First-principles data

formula, system, method, remark, segregation energy from the film's middle (negative if favorable) [eV per Lu]
free-standing (-111) slab of monoclinic (P21/c) HfO2 with 6 cation layers, "clean surfaces, 2 Lu substituting for Hf and 1 O vacancy per 44 Å² cell, dopants in the subsurface (second) cation layer", r2SCAN on r2SCAN+rVV10 geometries, the same calculation in r2SCAN+rVV10 missed its lab check, -0.152